Si (Fd-3m), cleavage through a sheet of Ge on Si sites in the (111) plane, 7.8 Ge per nm² or 1 per primitive cell of the plane, neutral cell, cut between atomic planes 2.36 Å apart, with Ge on the relaxed surface after cleaving by DFT-r2SCAN (remark: on a k-mesh that may miss the band edges) -> computed band gap of the slab (with its surface states) 0.14 eV
amorphous HfO2 with 6.7 OH per nm², then modified (OH replaced by Br: 3.3 per nm²), recoil ejection of Br from the surface, kick along the outward normal to the Br atom, which has 2 Br-Hf bonds to the surface and lies 2.00 Å below the highest atom, 1.19 nm² cell at 0 K by DFT-r2SCAN (remark: a learned potential made the glass; on a coarse k-mesh that may miss the band edges) -> computed band gap of the slab (before the kick) 3.97 eV
H-Ge(100)(2×1) with one Ge-H bond on each dimer atom, recoil ejection of Ge from the surface, Ge launched straight out along the surface normal, 4×Ge-Ge bonds, 2.72 Å under the highest atom, A = 1.28 nm², T = 0 K by DFT-r2SCAN (remark: on a coarse k-mesh that may miss the band edges) -> computed band gap of the slab (before the kick) 1.39 eV